* SnTiSe2Te2 (P2/m), atomically thin sheet, 2-layer-thick film: LDA E_vac − E_F 5.56 eV
* CoLaGe2, (001)-oriented film, ~8 Å thick: PBEsol E_vac − E_F 3.96 eV